Simulation summary

[r2SCAN] NTiZr [C2/m]: elastic constant (C46) = -43.7 GPa
[r2SCAN] Hf2ZnSi [P21/m]: elastic constant (C11) = 291 GPa, elastic constant (C12) = 73.1 GPa, elastic constant (C13) = 85.1 GPa, elastic constant (C22) = 249 GPa, elastic constant (C23) = 111 GPa, elastic constant (C33) = 215 GPa
[r2SCAN] CuGa₃Ge₂Sc₃ [P-62m]: elastic constant (C11) = 150 GPa, elastic constant (C12) = 72.9 GPa, elastic constant (C13) = 59.8 GPa, elastic constant (C33) = 180 GPa, elastic constant (C44) = 63.5 GPa
[r2SCAN] AuMg₂ [Pnma]: elastic constant (C11) = 59.1 GPa, elastic constant (C12) = 60.3 GPa, elastic constant (C13) = 42.7 GPa, elastic constant (C22) = 112 GPa, elastic constant (C23) = 65.3 GPa, elastic constant (C33) = 117 GPa
[r2SCAN] Al₆Ni₆Ti [Immm]: elastic constant (C44) = 66.4 GPa, elastic constant (C55) = 101 GPa, elastic constant (C66) = 72.7 GPa
[r2SCAN] Nb₃Ta₂W₂ [C2/m]: elastic constant (C44) = 54.9 GPa, elastic constant (C55) = 56.2 GPa, elastic constant (C66) = 67.2 GPa, elastic constant (C15) = -11.1 GPa, elastic constant (C25) = -7.9 GPa, elastic constant (C35) = 14.7 GPa
[r2SCAN] C₄CuSc₈ [I4/m]: elastic constant (C16) = 11.5 GPa
[r2SCAN] N₂WZn [P6₃mc]: elastic constant (C11) = 497 GPa, elastic constant (C12) = 151 GPa, elastic constant (C13) = 115 GPa, elastic constant (C33) = 682 GPa, elastic constant (C44) = 73.1 GPa
[r2SCAN+U] Mn₅O₈Sn [C2]: elastic constant (C44) = 57.2 GPa, elastic constant (C55) = 58.0 GPa, elastic constant (C66) = 75.9 GPa, elastic constant (C15) = 1.9 GPa, elastic constant (C25) = 0.9 GPa, elastic constant (C35) = -0.9 GPa
[r2SCAN+U] BiF₅Mn [C2/c] (remark: elastically unstable): elastic constant (C11) = 102 GPa, elastic constant (C12) = 4.2 GPa, elastic constant (C13) = 68.2 GPa, elastic constant (C22) = 86.8 GPa, elastic constant (C23) = 37.4 GPa, elastic constant (C33) = 161 GPa
[r2SCAN] Sr2Ca(PO4)2 [R-3m]: elastic constant (C11) = 167 GPa, elastic constant (C12) = 68.4 GPa, elastic constant (C13) = 56.7 GPa, elastic constant (C33) = 217 GPa, elastic constant (C44) = 44.3 GPa, elastic constant (C14) = -5.5 GPa
[r2SCAN] HfV2B6 [P6/mmm]: elastic constant (C11) = 656 GPa, elastic constant (C12) = 93.4 GPa, elastic constant (C13) = 135 GPa, elastic constant (C33) = 445 GPa, elastic constant (C44) = 228 GPa
[r2SCAN] aluminum orthoarsenate [I4₁md]: elastic constant (C11) = 505 GPa, elastic constant (C12) = -10.5 GPa, elastic constant (C13) = 150 GPa, elastic constant (C33) = 546 GPa, elastic constant (C44) = 168 GPa, elastic constant (C66) = 72.3 GPa
[r2SCAN] Au₂CLa₆O [P2₁/c]: elastic constant (C11) = 104 GPa, elastic constant (C12) = 53.3 GPa, elastic constant (C13) = 53.8 GPa, elastic constant (C22) = 104 GPa, elastic constant (C23) = 53.0 GPa, elastic constant (C33) = 96.2 GPa
[r2SCAN] Ag₂Au₃Ga₂ [C2/m]: elastic constant (C46) = -1.4 GPa
[r2SCAN] Fe₂Ir₂Ni₃ [C2/m]: elastic constant (C44) = 144 GPa, elastic constant (C55) = 88.4 GPa, elastic constant (C66) = 140 GPa, elastic constant (C15) = -17.6 GPa, elastic constant (C25) = -3.8 GPa, elastic constant (C35) = 43.7 GPa
[r2SCAN] CrNbNi₆ [Pmm2]: elastic constant (C44) = 86.5 GPa, elastic constant (C55) = 74.1 GPa, elastic constant (C66) = 59.2 GPa
[r2SCAN+U] CsHO₁₀P₃V [C2/c]: elastic constant (C44) = 57.8 GPa, elastic constant (C55) = 44.9 GPa, elastic constant (C66) = 41.5 GPa, elastic constant (C15) = 21.1 GPa, elastic constant (C25) = -2.9 GPa, elastic constant (C35) = 10.7 GPa
[r2SCAN] LaMgSn₂ [I-42m]: elastic constant (C11) = 105 GPa, elastic constant (C12) = 32.6 GPa, elastic constant (C13) = 35.4 GPa, elastic constant (C33) = 100 GPa, elastic constant (C44) = 44.3 GPa, elastic constant (C66) = 31.5 GPa
[r2SCAN] Na₂Se₃Zr [C2/m]: elastic constant (C11) = 83.7 GPa, elastic constant (C12) = 23.5 GPa, elastic constant (C13) = 19.5 GPa, elastic constant (C22) = 83.9 GPa, elastic constant (C23) = 20.1 GPa, elastic constant (C33) = 62.9 GPa
[r2SCAN] GdNaO₄Ti [P4/nmm]: elastic constant (C11) = 224 GPa, elastic constant (C12) = 53.5 GPa, elastic constant (C13) = 102 GPa, elastic constant (C33) = 166 GPa, elastic constant (C44) = 53.0 GPa, elastic constant (C66) = 74.2 GPa
[r2SCAN] La4AgIn [P21/m]: elastic constant (C44) = 16.8 GPa, elastic constant (C55) = 11.8 GPa, elastic constant (C66) = 15.4 GPa, elastic constant (C15) = 3.5 GPa, elastic constant (C25) = 2.4 GPa, elastic constant (C35) = -4.6 GPa
[r2SCAN] Ni₄Pt₅ [P1]: elastic constant (C44) = 94.2 GPa, elastic constant (C55) = 73.2 GPa, elastic constant (C66) = 80.4 GPa, elastic constant (C14) = -7.3 GPa, elastic constant (C15) = 4.7 GPa, elastic constant (C16) = 25.9 GPa
[r2SCAN] GeHfSc₃Si₇ [Pmm2]: elastic constant (C11) = 249 GPa, elastic constant (C12) = 76.4 GPa, elastic constant (C13) = 45.7 GPa, elastic constant (C22) = 198 GPa, elastic constant (C23) = 70.4 GPa, elastic constant (C33) = 121 GPa